Simulation summary

mBEEF predicts that the (110) Fe<sub>2</sub>IrAl<sub>3</sub> surface (P4/mmm, No. 123) (4.1 Å slab) has a net magnetic moment μ of 0.8 μB per atom.
DFT-r2SCAN predicts that Np2Pd2In (P4/mbm) (remark: not the ground state) has a net magnetic moment μ of 1.6 μB per atom.
DFT-r2SCAN gives the (010) surface of VO2 (P-1) (15.0 Å film) a net magnetic moment μ of 0.3 μB per atom.
BLYP predicts that Fe<sub>2</sub>NiAs (I4/mmm, No. 139) has a net magnetic moment μ of 1.3 μB per atom.
DFT-r2SCAN predicts that the (110) Co<sub>4</sub>Ni<sub>3</sub> surface (Immm, No. 71) (4.0 Å slab) has a net magnetic moment μ of 1.4 μB per atom.
HISS gives Fe<sub>2</sub>Ni<sub>3</sub>Al<sub>3</sub> (Amm2, No. 38) a net magnetic moment μ of 0.8 μB per atom.
DFT-PBEsol gives the (010) Sr<sub>2</sub>FeTaO<sub>6</sub> surface (P2<sub>1</sub>/c, No. 14) (8.4 Å slab) (remark: not the ground state) a net magnetic moment μ of 0.5 μB per atom.
HSE06+D3(BJ) predicts that a nanosheet of CrTe<sub>2</sub>I (C2/m, No. 12) (2-layer slab) has a net magnetic moment μ of 0.8 μB per atom.
DFT-r2SCAN predicts that the (11-20) CoPdNi<sub>2</sub> surface (P3m1, No. 156) (6.4 Å slab) has a net magnetic moment μ of 1.0 μB per atom.
r2SCAN+rVV10 gives CrBO<sub>4</sub> (I-4, No. 82) a net magnetic moment μ of 0.2 μB per atom.
DFT-r2SCAN predicts that the (100) SrFeB surface (P4/nmm, No. 129) (7.4 Å slab) has a net magnetic moment μ of 0.4 μB per atom.
AM05 gives ZrCrMo<sub>5</sub>P<sub>4</sub> (Amm2, No. 38) a net magnetic moment μ of 0.1 μB per atom.